DFT results

diffusion of the pair of substitutional P and a vacancy on Cu sites along the (112)[1-10] symmetric tilt grain boundary in θ-CuAl2 was studied in RPBE (remark: not checked against measurements; the defect's lowest form includes an antisite, and might come apart), where its segregation energy of the defect from the CuAl2 lattice interior (negative = trapped at the boundary) equals -0.48 eV.
The reaction Si-H + NH3 → Si-NH2 + H2 of one molecule with one Si-H bond in amorphous H12Si108 (a-Si:H, 10 at.% H) (single Si–H bond (1.5 Å) chosen for a low TS energy, attacked Si with neighbours H at 1.50, Si at 2.35, Si at 2.36, Si at 2.38 Å, leaving H with 1 Si neighbours) was studied in PBE0-D3(BJ) on r²SCAN+rVV10 geometries (remark: barely checked against measurements; a learned potential made the glass; other bonds change too; probably about 0.2 eV too low, to judge by coupled cluster on molecules; the highest of 2 saddles; includes the molecule's move from another atom, where it may react more easily), where its barrier height from the molecule's lowest-energy configuration adjacent to the bond equals 2.11 eV.
The N(i)–S(N) complex in Al1 N1 (q = 0, point group Cs) was studied in PBEsol at r²SCAN's lattice, where its S–N bond length at the defect (72-site supercell, single k-point) equals 1.695 angstrom.
Within rev-vdW-DF2, the band of the Si-N stretch of NH2 bonded to Si (4 modes per cell) on Si(100)-2×1 saturated with one NH2 and one H per dimer (NH2 groups aligned on one side of the row) (A_cell = 1.2 nm²) is found to have an intensity-weighted band centre (harmonic) of 788 1/cm.
The band of the symmetric Si-C stretch of CH3 bonded to Si (one mode per cell) at the reacting site after the step SiMe3(NMe2) → SiMe3* + NMe2* on bare hexagonal La2O3(0001) (1.2 nm² cell) was studied in rev-vdW-DF2 (remark: not checked against measurements; the product may have lower forms), where its infrared intensity per cell for polarization perpendicular to the surface equals 0.2 km/mol.
Within PBEsol, intragranular diffusion of Ag in bulk Ir (remark: the same calculation in r2SCAN missed its lab check) is found to have an energy barrier for migration of the pair formed by Ag on an Ir site and an Ir vacancy of 2.72 eV.
Within optB88-vdW on rev-vdW-DF2 geometries, an ordered monolayer of the aminosilane C16H37NSi (O-H* + R-SiMe2(NMe2) → O-SiMe2R* + HNMe2, R = dodecyl) on α-quartz SiO2(10-10) with 7.6 vicinal silanols per nm² (molecular coverage 2.55 nm⁻², 2 per periodic cell) (remark: this kind of calculation missed its lab check; such changes were mostly too negative) is found to have a coating-induced vacuum level shift without band bending of -1.13 eV.
Within r²SCAN on HSE06 geometries, a vanadium-for-Si substitution adjacent to a Mg-for-Si substitution in 4H-SiC (P6_3mc) (4H polytype, charge +1, spin 1, on the hexagonal site of Si and the quasi-cubic site of Si, about Cs symmetry, nucleus: Si with 4 C at 1.84 to 1.88 Å, 1.84 Å from the atom with the most spin, mean of 2 alike) is found to have a local spin population from Voronoi analysis of -0.002 electrons.
Within r²SCAN ΔSCF on HSE06 geometries, an O atom (bonded to 1 Zn at 1.98 Å, 1 Hf at 2.01 Å and 1 In at 2.11 Å; 6.5 Å from the defect's centre; 0.7 Å into the amorphous In3GaZn2O8 from the interface) at an O vacancy with added 2 H (charge +4; 0.3 Å into the amorphous In3GaZn2O8 from the interface) in a stack of amorphous HfO2 film on amorphous In3GaZn2O8 (remark: atoms' shifts narrowly missed their lab check; one small model of the interface; includes a wider rearrangement of the stack; the passivant doesn't stay bonded at the defect) is found to have an O 1s core-level shift relative to the same atom in the defect-free structure of 0.67 eV.
the elementary step Al(N(CH3)2)2* + NiCl2* → Al(N(CH3)2)2Cl* + NiCl* over Ni2Al3(10-11) with Al termination was studied in optB88-vdW//rev-vdW-DF2 (remark: the same calculation in rev-vdW-DF2 missed its lab check), where its energy barrier measured from the isolated adsorbed reactants equals 0.53 eV.
The Zn(Ga)–N(O) complex in β-Ga2O3 (charge +3, at a 4-fold site of Ga and a 3-fold site of O, C1 but nearly Cs symmetry, atom: the defect's N, with 2 O as neighbours) was studied in r2SCAN, where its maximum eigenvalue of the atom's 3×3 on-site Hessian block (all other atoms frozen) equals 36.1 eV/Å², its on-site force constant along the intermediate principal axis (all other atoms fixed) equals 21.2 eV/Å² and its smallest eigenvalue of the on-site force-constant matrix with all other atoms held fixed equals 7.08 eV/Å².
Within RPBE//r²SCAN+rVV10, the etch step (*GeH)(*Si)2SiH + H(g) → (*GeH)(*Si)SiH2 + *Si• (H• breaking the Si-Si back bond) on Si0.5Ge0.5(100)-(2×1):H (one H per dimer atom) (at a site with one Si that starts bonded to H at 1.49, Si at 2.35, Si at 2.36 and Ge at 2.46 Å, whose 2.36 Å bond breaks, 1.22 nm² cell) (remark: not checked against measurements; one random arrangement of the alloy) is found to have a reaction energy from separated reactants to product of -0.91 eV.